First-principles data

An Al interstitial in tetragonal rutile tin dioxide was studied in r2SCAN with HSE06 band edges + a hydrogenic model with r2SCAN's band mass (remark: a lower state may be missing; the host's gap may be too narrow), where its transition level above valence band (+2/+1) equals 2.75 eV, its transition level below conduction band (+2/+1) equals 0.10 eV, its transition level above valence band (+1/0) equals 2.83 eV and its transition level below conduction band (+1/0) equals 0.02 eV.
Within r2SCAN+rVV10, a vacancy of P in free-standing monolayer phosphorene (remark: depends on the cell's size; the carrier is lower when delocalised; such values missed their lab check) is found to have a transition level above valence band (+1/0) of -0.43 eV, a transition level below conduction band (+1/0) of 1.46 eV and a transition level relative to the vacuum level (+1/0) of -5.62 eV.
Within r2SCAN with HSE06 band edges, a Cl interstitial in cubic scandium oxide (remark: a lower state may be missing; the host's gap may be too narrow) is found to have a transition level above valence band (+1/-1) of 1.86 eV and a transition level below conduction band (+1/-1) of 3.83 eV.
A Zn atom occupying an In lattice site in InAl₇N₈ (#8) (chemically ordered alloy) was studied in DD-RSH-CAM (remark: a charge may not be stable; a lower state may be missing; this method missed its lab check), where its transition level above valence band (+1/0) equals 0.60 eV, its transition level below conduction band (+1/0) equals 4.62 eV, its transition level above valence band (0/-1) equals 1.41 eV and its transition level below conduction band (0/-1) equals 3.81 eV.
Within DD-RSH-CAM, a Hf atom occupying a B lattice site in hexagonal boron nitride (remark: spin-orbit coupling matters here, and is left out; less sure for a partly filled d or f shell; this method missed its lab check) is found to have a transition level above valence band (+1/0) of 4.60 eV, a transition level below conduction band (+1/0) of 2.13 eV, a transition level above valence band (0/-1) of 5.48 eV, a transition level below conduction band (0/-1) of 1.25 eV, a transition level above valence band (-1/-2) of 6.41 eV and a transition level below conduction band (-1/-2) of 0.32 eV.
Within HSE06, a missing Zr atom in monoclinic zirconia (N↑ − N↓ equivalent to 0 μB at q = -2 and 1 μB at q = -3, higher-lying local minimum at q = -3) (remark: one charge is never the lowest (negative U)) is found to have a transition level above valence band (-2/-3) of 2.43 eV and a transition level below conduction band (-2/-3) of 2.86 eV.
Within HSE06, a Ru atom occupying a Hf lattice site in hafnium oxide (#29) (remark: less sure for a partly filled d or f shell; a charge may not be stable; the carriers may be the host's own; the host's gap may be too narrow) is found to have a transition level above valence band (+3/+2) of 0.02 eV and a transition level below conduction band (+3/+2) of 6.05 eV.
Within r2SCAN+rVV10, Zr-substitutional S in freestanding ML 1T-ZrS₂ (remark: one charge is never the lowest in HSE06 (negative U); such values missed their lab check) is found to have a transition level above valence band (0/-1) of 1.57 eV, a transition level below conduction band (0/-1) of -0.04 eV, a transition level relative to the vacuum level (0/-1) of -5.23 eV, a transition level above valence band (-1/-2) of 1.47 eV, a transition level below conduction band (-1/-2) of 0.06 eV and a transition level relative to the vacuum level (-1/-2) of -5.33 eV.
Within HSE06, a missing Si atom in zircon-type hafnium silicate (total magnetic moment 2 μB for q = 0 and 1 μB for q = -1) (remark: the same atoms are lower as another defect) is found to have a transition level above valence band (0/-1) of 2.30 eV and a transition level below conduction band (0/-1) of 4.94 eV.
A Sb atom occupying a Sc lattice site in ScAl₇N₈ (#8) (chemically ordered alloy) was studied in DD-RSH-CAM (remark: a charge may not be stable), where its transition level above valence band (0/-1) equals 5.41 eV, its transition level below conduction band (0/-1) equals 0.61 eV, its transition level above valence band (-1/-2) equals 5.59 eV and its transition level below conduction band (-1/-2) equals 0.43 eV.
Within r²SCAN, the Ga interstitial defect in hydrogenated a-C with 36 at.% H (averaged over cells with only the lowest-energy site of each counted) (remark: not checked against measurements; the glass is a bond-switching model; charge or spin leaves the guest in some cells) is found to have a transition level above valence band (+1/0) of 0.48 eV.
Within HSE06 + a hydrogenic model with r2SCAN's band mass, a Si atom occupying a Sb lattice site in B3 aluminum antimonide (remark: spin-orbit coupling matters here, and is left out; not checked against measurements) is found to have a transition level above valence band (0/-1) of 0.06 eV and a transition level below conduction band (0/-1) of 1.70 eV.
A Cl atom occupying a C lattice site in zinc-blende silicon carbide (charge-state-specific ground-state geometry) was studied in r²SCAN (remark: not checked against measurements), where its transition level above valence band (+2/+1) equals 1.42 eV, its pressure coefficient of the transition level's height above the valence band (+2/+1) equals 1 meV/GPa and its pressure coefficient of the transition level's depth below the conduction band (+2/+1) equals -4 meV/GPa.
Within dielectric-dependent range-separated hybrid r2SCAN, V_Sn in free-standing single-layer SnSe, puckered structure (remark: an unsure charge correction; a charge is only barely stable; such values missed their lab check) is found to have a transition level above valence band (+2/0) of 0.06 eV, a transition level below conduction band (+2/0) of 2.13 eV and a transition level relative to the vacuum level (+2/0) of -5.02 eV.
OH at the Se site of a free-standing CdI2-type (1T) HfSe₂ monolayer was studied in rev-vdW-DF2 (remark: such values missed their lab check), where its transition level above valence band (+1/-1) equals 0.53 eV, its transition level below conduction band (+1/-1) equals 0.04 eV and its transition level relative to the vacuum level (+1/-1) equals -5.16 eV.
A Ru interstitial in anatase titanium dioxide was studied in HSE06 (remark: a lower state may be missing; less sure for a partly filled d or f shell; the host's gap is unsure; the guest may have taken a host atom's site; this method missed its lab check), where its transition level above valence band (+5/+4) equals 1.67 eV, its transition level below conduction band (+5/+4) equals 2.01 eV, its transition level above valence band (+4/+3) equals 2.14 eV and its transition level below conduction band (+4/+3) equals 1.54 eV.
Within HSE06 on r2SCAN geometries, an excess Cu atom in non-crystalline Y₂O₃ (averaged over cells with only the lowest-energy site of each counted) (remark: not checked against measurements; a learned potential made the glass; charge or spin leaves the guest in some cells) is found to have a transition level above valence band (+1/-1) of 4.13 eV.
Within r2SCAN+rVV10, Sn on Mo's site in free-standing monolayer 2H-MoSe2 (remark: such values missed their lab check) is found to have a transition level above valence band (-1/-2) of 1.67 eV, a transition level below conduction band (-1/-2) of -0.10 eV and a transition level relative to the vacuum level (-1/-2) of -3.91 eV.
Within DD-RSH-CAM, a Ti interstitial in ferroelectric lithium tantalate (#161) (remark: a lower state may be missing; the guest may have taken a host atom's site; less sure for a partly filled d or f shell; this method missed its lab check) is found to have a transition level above valence band (+4/+3) of 4.16 eV, a transition level below conduction band (+4/+3) of 2.46 eV, a transition level above valence band (+3/+1) of 5.77 eV, a transition level below conduction band (+3/+1) of 0.85 eV, a transition level above valence band (+1/0) of 5.95 eV and a transition level below conduction band (+1/0) of 0.67 eV.
Within HSE06, an I atom occupying a Ge lattice site in zinc-blende GeSi (#216) is found to have a transition level above valence band (+2/+1) of 0.34 eV and a transition level below conduction band (+2/+1) of 0.75 eV.
Within G₀W₀@r2SCAN + r2SCAN relaxation energies, a Gd atom occupying a Si lattice site in zircon (ZrSiO₄) (remark: the carriers may be the host's own; a charge may not be stable; the host's gap may be too narrow; the carriers probably lie mostly on the host's atoms; not converged with the cell's size; not checked against measurements; 4f levels left out) is found to have a transition level above valence band (+3/+2) of 0.76 eV.
Within DD-RSH-CAM, a Zr atom occupying an Al lattice site in w-aluminum nitride (remark: less sure for a partly filled d or f shell; this method missed its lab check) is found to have a transition level above valence band (+1/0) of 5.20 eV, a transition level below conduction band (+1/0) of 1.20 eV, a transition level above valence band (0/-1) of 5.85 eV and a transition level below conduction band (0/-1) of 0.55 eV.
Within HSE06, a Ni interstitial in zinc-blende ZnSe (remark: a lower state may be missing; less sure for a partly filled d or f shell; the host's gap may be too narrow; this method missed its lab check) is found to have a transition level above valence band (+1/0) of 1.88 eV and a transition level below conduction band (+1/0) of 0.54 eV.
adjacent Se vacancies on opposite sides of the layer in free-standing monolayer 1T-PtSe₂ was studied in r2SCAN+rVV10 with spin–orbit coupling (remark: such values missed their lab check), where its transition level above valence band (+1/0) equals 0.01 eV, its transition level below conduction band (+1/0) equals 1.38 eV, its transition level relative to the vacuum level (+1/0) equals -5.74 eV, its transition level above valence band (0/-1) equals 1.12 eV, its transition level below conduction band (0/-1) equals 0.28 eV and its transition level relative to the vacuum level (0/-1) equals -4.63 eV.